Simulation summary

PBE0 predicts that a pair made of an Al atom occupying a Ga lattice site and an In vacancy in monoclinic InGaZnO4 (space group P2/m, No. 10) (atomically ordered alloy) (remark: the host may rearrange around Al_Ga–v_In(0); Al_Ga–v_In(-2) can rearrange into a lower defect; Al_Ga–v_In can rearrange into a lower defect) has a transition level above valence band (0/-2) of 1.77 eV.
r²SCAN+U predicts that the (100) facet of triclinic MoO(SO4) (space group P-1, No. 2) (top layer S, then O) has a surface energy of 0.52 J/m².
r²SCAN with HSE06 band edges predicts that a Ni atom occupying a Sc lattice site in rhombohedral Sc3GaO6 (space group R-3, No. 148) has a transition level above valence band (+3/+2) of 0.13 eV, a transition level below conduction band (+3/+2) of 6.13 eV, a transition level above valence band (+2/+1) of 0.41 eV, a transition level below conduction band (+2/+1) of 5.85 eV, a transition level above valence band (+1/0) of 1.50 eV and a transition level below conduction band (+1/0) of 4.76 eV.
r²SCAN+rVV10 predicts that the (110) facet of orthorhombic La5Si2Bi2 (space group Cmce, No. 64) (top layer half a layer of La, then La and Si) has a moment within spheres of topmost atoms (La) of 0.44 μB.